DFT results

the gas-phase dissociative ionization e⁻ + BMe2(O2CH) → BMe2⁺ + O2CH + 2 e⁻ was studied in B2GP-PLYP-D3(BJ)//ωB97X-D3(BJ) (remark: not checked against measurements), where its thermochemical reaction threshold ΔE(0 K) equals 11.73 eV.
The reaction [C4H9O3P]H* + Hf(NMe2)4 → [C4H9O3P]Hf(NMe2)3* + HNMe2 (Hf(NMe2)4 = tetrakis(dimethylamido)hafnium) at a full inhibitor layer of butylphosphonic acid (bound by BuPO3H2 + OH* → PC4H10O3* + H2O; 3.4 per nm²) on amorphous SiO2 with 4.1×10¹⁴ OH/cm² (at a gas pressure of 10 Pa, in a 1.45 nm² simulation cell) was studied in transition-state theory on ωB97M-V//r2SCAN+rVV10 (remark: not checked against measurements; a chelated product may be lower; one patch of a glass that a learned potential made; the slab has a lower form; with estimated vibrations), where its Arrhenius-form activation energy for release of the gaseous product from the surface at 250 °C equals 0.72 eV and its common logarithm of k_des in s⁻¹ for the volatile product at 250 °C equals 9.9.